Task: estimate the HSE06 hybrid DFT result for tetragonal LiNaTe [P4/nmm, No. 129].
Answer: net magnetic moment 0.00 μB/atom

Task: estimate the r2SCAN meta-GGA result for trigonal Si$_{11}$As$_{6}$H$_{6}$F$_{4}$ [P3, No. 143].
Answer: net magnetic moment 0.00 μB/atom

Q: What does r2SCAN meta-GGA give for GeSeS [I212121]?
A: The net magnetic moment is 0.00 μB/atom.

Task: estimate the r2SCAN meta-GGA result for rhombohedral Sc$_{5}$N$_{4}$ [R$\bar{3}$m, No. 166].
Answer: net magnetic moment 0.00 μB/atom

Q: What does r2SCAN meta-GGA give for Na3B7O12 [F-43c]?
A: The net magnetic moment is 0.00 μB/atom.

Task: estimate the HSE06 hybrid DFT result for tetragonal Be$_{18}$CuBSe$_{16}$S$_{4}$ [P$\bar{4}$2m, No. 111].
Answer: net magnetic moment 0.00 μB/atom

Task: estimate the r2SCAN meta-GGA result for tetragonal NbTa$_{2}$B$_{3}$O$_{12}$ [I4$_{1}$/amd, No. 141].
Answer: net magnetic moment 0.00 μB/atom

Q: What does r2SCAN meta-GGA give for orthorhombic Pt$_{2}$Ta [Immm, No. 71]?
A: The net magnetic moment is 0.00 μB/atom.

Task: estimate the vdW-DF-cx result for tetragonal Pd$_{3}$Cu$_{6}$Te$_{5}$ [I4/mmm, No. 139].
Answer: net magnetic moment 0.00 μB/atom

Q: What does HSE06 hybrid DFT give for MgZrSe2 [P63/mmc]?
A: The net magnetic moment is 0.00 μB/atom.

Q: What does r2SCAN meta-GGA give for trigonal Bi$_{6}$Mg$_{5}$CaBa$_{3}$ [P31m, No. 157]?
A: The net magnetic moment is 0.00 μB/atom.

Task: estimate the r2SCAN meta-GGA result for orthorhombic SiB$_{2}$O$_{5}$ [C222$_{1}$, No. 20].
Answer: net magnetic moment 0.00 μB/atom

Task: estimate the r2SCAN meta-GGA result for orthorhombic Nb$_{2}$H$_{3}$ [Fdd2, No. 43].
Answer: net magnetic moment 0.00 μB/atom

Q: What does r2SCAN+rVV10 give for TlV3O9 [C2/m]?
A: The net magnetic moment is 0.00 μB/atom.

Q: What does r2SCAN meta-GGA give for orthorhombic In$_{2}$Y$_{5}$O$_{2}$ [Imma, No. 74]?
A: The net magnetic moment is 0.00 μB/atom.

Task: estimate the HSE06 hybrid DFT result for rhombohedral Bi$_{4}$Pb$_{3}$O$_{9}$ [R3, No. 146].
Answer: net magnetic moment 0.00 μB/atom